Mo2SSe3, freestanding sheet, biaxial in-plane strain ε = +1.5%; rSCAN; orientationally averaged effective hole mass (harmonic average): 2.722 m_0; strain energy: 5.943 meV atom⁻¹; average in-plane stress (tensile positive): 2.150 N/m
HfTiAs2Br2, freestanding sheet, biaxial in-plane strain ε = +4%; LAK (remark: doubtful); conduction band minimum below the vacuum level: 3.92 eV
InS (R3m); DFT-LDA; calculated E_g^dir: 0.650 eV [measured: InS (β, orthorhombic): smallest direct gap = 2.58 eV]
Na5LiF6 (P-3m1, no. 164); SevenNet-0 (machine-learned potential) (remark: without LO-TO splitting); maximum zone-center phonon frequency (no LO-TO splitting): 446 cm⁻¹